First-principles data

According to BEEF-vdW, Ti3MoGe8 (titanium molybdenum germanide) (space group Pm) has a DOS within ~0.4 eV of E_F of 0.522 states/eV per atom.
At the mBEEF level, a neutral oxygen vacancy defect (VO) (4-fold site) in Sr2IrInO6 (strontium iridium indium oxide) (space group C2/m) (cell size N_atoms = 30) shows a DOS within ~0.4 eV of E_F of 0.328 states/eV per atom, a spin polarization near E_F of -65.15 %, a total spin magnetic moment of the cell of 4 μ_B and a largest on-site spin moment of 0.932 μ_B.
According to r²SCAN+SOC, a magnesium-for-ruthenium substitution (MgRu) in RuB (ruthenium monoboride) (space group P-6m2) (substitution level 1/18) has a DOS within ~0.4 eV of E_F of 0.290 states/eV per atom.
At the HSE06 level, an aluminum-for-palladium substitution (AlPd) in B2 PdIn (substitution level 1/16) shows a DOS within ~0.4 eV of E_F of 0.265 states/eV per atom.
According to mBEEF, Ir2AlInO8 (iridium aluminum indium oxide) (space group P-1) has a DOS within ~0.4 eV of E_F of 0.428 states/eV per atom and a ΔH_mix relative to IrInO4 (P21/c) and IrAlO4 (P21/c) of 26.33 meV atom⁻¹.
At the SCAN+rVV10 level, a lutetium-for-platinum substitution (LuPt) in A15 Ti3Pt (substitution level 1/8) shows a DOS within ~0.4 eV of E_F of 1.136 states/eV per atom.
At the r²SCAN level, a neutral As-on-Se antisite in La4BiAs2Se (space group P2/m) (32-atom cell) shows a DOS within ~0.4 eV of E_F of 0.280 states/eV per atom.
According to r²SCAN+D3(BJ), PtNb2Se6 (platinum niobium selenide) (space group C2/m) has a DOS within ~0.4 eV of E_F of 0.181 states/eV per atom.
According to SG4, a tin-for-silicon substitution (SnSi) in epsilon-FeSi-type nickel monosilicide (substitution level 1/16) has a DOS within ~0.4 eV of E_F of 0.371 states/eV per atom.
At the OFR2 level, a neutral oxygen vacancy defect (VO) in MgSc3O (magnesium scandium oxide) (space group Pm-3m) (cell size N_atoms = 40) shows a DOS within ~0.4 eV of E_F of 0.770 states/eV per atom.
According to WC, a tantalum-for-niobium substitution (TaNb) in NbW2Mo intermetallic (space group Fm-3m) (6.25% Ta substitution) has a DOS within ~0.4 eV of E_F of 0.541 states/eV per atom.
According to r²SCAN+SOC, neutral carbon in an interstitial position (C_i) in ScHf3Zn8 intermetallic (space group P3m1) (cell size N_atoms = 36) has a DOS within ~0.4 eV of E_F of 0.681 states/eV per atom.
According to GGA-PBEsol, a neutral iron vacancy defect (VFe) in cubic Laves phase YbFe2 (cell size N_atoms = 24) (remark: doubtful) has a DOS within ~0.4 eV of E_F of 3.463 states/eV per atom and a total spin magnetic moment of the cell of 24.3 μ_B.
At the GGA-PBEsol level, LiZn7Ag6 (space group Amm2) (remark: doubtful: it relaxed to a cell whose proportions differ from the given one's by over 8%) shows a DOS within ~0.4 eV of E_F of 0.246 states/eV per atom and a ΔH_mix relative to Li4Ag3 (I4/mmm) and Zn4Ag3 (I4/mmm) of -31.00 meV atom⁻¹.
According to GGA-PBEsol, HfTi5Co4Li6 intermetallic (space group Amm2) has a DOS within ~0.4 eV of E_F of 0.798 states/eV per atom and a ΔH_mix relative to Hf3Co2Li3 (P-62m) and Ti3Co2Li3 (P-62m) of 7.739 meV atom⁻¹.
At the HSE06+D3(BJ) level, a neutral S vacancy (next to 1 Ta and 2 Zr) in Zr3TaS8 (space group R-3m) (24-atom cell) shows a DOS within ~0.4 eV of E_F of 0.280 states/eV per atom.
According to AM05, a tellurium-for-phosphorus substitution (TeP) (6-fold site) in ordered InP0.5Sb0.5 (space group P-1) (substitution level 1/9) has a DOS within ~0.4 eV of E_F of 0.342 states/eV per atom.
At the GGA-PBEsol level, ordered Ta0.5Nb0.5W (space group F-43m) shows a DOS within ~0.4 eV of E_F of 0.705 states/eV per atom, a Voigt–Reuss–Hill shear modulus of 84.82 GPa, an E_VRH of 229.3 GPa, a single-crystal elastic constant C11 of 403.1 GPa, a single-crystal elastic constant C12 of 185.2 GPa and a single-crystal elastic constant C44 of 71.69 GPa.
At the rMS-RPBEl level, SrGa2Al6 intermetallic (space group P4/mmm) shows a DOS within ~0.4 eV of E_F of 0.410 states/eV per atom.
According to r²SCAN, Pt5Ge2 (platinum germanide) (space group C2/c) has a DOS within ~0.4 eV of E_F of 0.465 states/eV per atom.
At the r²SCAN level, CdWSe4 (cadmium tungsten selenide) (space group Pnc2) shows a DOS within ~0.4 eV of E_F of 0.348 states/eV per atom.
According to GGA-PBEsol, ThFe2Ge2 (thorium iron germanide) (space group I4/mmm) has a DOS within ~0.4 eV of E_F of 0.793 states/eV per atom.
According to HSE12s, a tantalum-for-gold substitution (TaAu) (next to 10 Au and 2 Sn) in ζ′-Au5Sn (substitution level 1/20) has a DOS within ~0.4 eV of E_F of 0.284 states/eV per atom.
According to WC, perovskite strontium ferrate(IV) has a DOS within ~0.4 eV of E_F of 0.233 states/eV per atom, a spin polarization near E_F of -30.46 % and a largest on-site spin moment of 2.866 μ_B. In experiments on it, the ordered moment is 2.7 μB (cubic perovskite, for Fe, 77 K, stoichiometric, helical order).
At the GGA-PBEsol level, Au8Ag3In2 intermetallic (space group Cmmm) (remark: doubtful) shows a DOS within ~0.4 eV of E_F of 0.304 states/eV per atom.
According to optB88-vdW, Al substituting for Ge in W3MoGe2Si6 (space group C2/m) (16.7% Al) has a DOS within ~0.4 eV of E_F of 0.189 states/eV per atom.
At the r²SCAN level, a neutral Sb interstitial in In3AsSb2 (space group Cm) (24-atom cell) shows a DOS within ~0.4 eV of E_F of 0.350 states/eV per atom.
At the HSE06 level, a platinum-for-nickel substitution (PtNi) (site 1 of 3) in Zr8Ni3Au intermetallic (space group C222) (substitution level 1/9) shows a DOS within ~0.4 eV of E_F of 0.837 states/eV per atom.
At the WC level, Au2Ag7 intermetallic (space group P-31m) shows a DOS within ~0.4 eV of E_F of 0.257 states/eV per atom.
At the SOGGA11 level, ZrTiZn4 (space group F-43m) shows a DOS within ~0.4 eV of E_F of 0.790 states/eV per atom, a spin polarization near E_F of -15.86 % and a largest on-site spin moment of 0.920 μ_B.
According to HSE06, Bi substituting for Ir in IrAl3 (space group P63/mmc) (5.56% Bi) has a DOS within ~0.4 eV of E_F of 0.188 states/eV per atom.
According to r²SCAN, a lead-for-indium substitution (PbIn) in D022 Pd3In (substitution level 1/8) has a DOS within ~0.4 eV of E_F of 0.448 states/eV per atom.